{"formula": "Ru(Me-amd)2(CO) adsorbed on Ru(10-11)", "case": "Me-amd: N,N'-dimethylacetamidinate", "xc": "optB88-vdW//rev-vdW-DF2", "remark": "the same calculation in rev-vdW-DF2 missed its lab check", "energy of formation from Ru(s), CH4(g), NH3(g), H2O(g) and H2(g) [eV]": 6.03}